First-principles data

Compound, Symmetry, Case, Functional, Result
Ni8B3C, P422, -1.2% biaxial strain in the (110) plane, r²SCAN, strain normal to the (110) plane 1.034 %
CsRbH₂, #123, +2.4% biaxial strain in the (110) plane, AM05, volume 26 Å³ per atom